First-principles data

According to DFT (r2SCAN), Ca2Pd2Zn (C2/c, monoclinic) has a CIELAB lightness of 80, an a* of 2, a CIELAB yellow-blue coordinate b* of 12 and a CIELAB chroma C* of 12. According to DFT (r2SCAN), ZrNiCd (Cmcm, orthorhombic) has a CIELAB lightness of 81, an a* of 0.00, a CIELAB yellow-blue coordinate b* of 5 and a CIELAB chroma C* of 5.